cubic Sn13Rh4Ca3 (space group Pm-3n) / r²SCAN / bulk modulus K 80 GPa
triclinic Mo2O13P3 (space group P-1) / r2SCAN+U / bulk modulus K 43 GPa
tetragonal Pt4Pd3Ir (space group I4/mmm) / r²SCAN / bulk modulus K 248 GPa
cubic Ga12RhY4 (space group Im-3m) / r²SCAN / bulk modulus K 89 GPa
hexagonal Zn3Mg3Ca2Ge3 (space group P-62m) / r²SCAN / bulk modulus K 58 GPa
hexagonal SnSc3N2 (space group P6_3/mmc) / r²SCAN / bulk modulus K 138 GPa
CrNi15Zn4 (space group P4/mmm) / r²SCAN / bulk modulus K 194 GPa
cubic Cu6LuO8 (space group Fm-3m) / r²SCAN / bulk modulus K 147 GPa